DFT results

compound, functional, work of separation [J/m²], shortest distance across [Å], contact potential [eV]
"Fm-3m Au(110) with a P-3m1 Ta2C(01-11) overlayer, coincidence cell 4", r2SCAN+rVV10, 2.94, 2.24, -0.526